Formula; Symmetry; Method; Result
Ba4ZrTi3O12; #166; r2SCAN; "relative change in cell parameter a (%) for a relative volume change of 1% 0.36; percent change in lattice parameter c per 1% change in volume 0.28"
SrGa2Se2S2; #66; r2SCAN+rVV10; "relative change in cell parameter a (%) for a relative volume change of 1% 0.18; axial strain εb (%) at a volume strain of 1% 0.42; percent change in lattice parameter c per 1% change in volume 0.40"
W2Se3S; #187; r2SCAN+rVV10; "relative change in cell parameter a (%) for a relative volume change of 1% 0.12; percent change in lattice parameter c per 1% change in volume 0.76"
NiAl2O4 (nickel aluminum oxide); #91; r2SCAN+U; "relative change in cell parameter a (%) for a relative volume change of 1% 0.33; percent change in lattice parameter c per 1% change in volume 0.35"
AgHg2BSe4; #82; r2SCAN+rVV10; "relative change in cell parameter a (%) for a relative volume change of 1% 0.33; percent change in lattice parameter c per 1% change in volume 0.34"
Dy5Ni2Sb; #140; r2SCAN; "relative change in cell parameter a (%) for a relative volume change of 1% 0.28; percent change in lattice parameter c per 1% change in volume 0.44"
Bi2MgO4; #12; r2SCAN; "relative change in cell parameter a (%) for a relative volume change of 1% 0.37; axial strain εb (%) at a volume strain of 1% 0.17; percent change in lattice parameter c per 1% change in volume 0.37"
brown phase BaNd2CuO5; -; r2SCAN; "relative change in cell parameter a (%) for a relative volume change of 1% 0.35; percent change in lattice parameter c per 1% change in volume 0.30"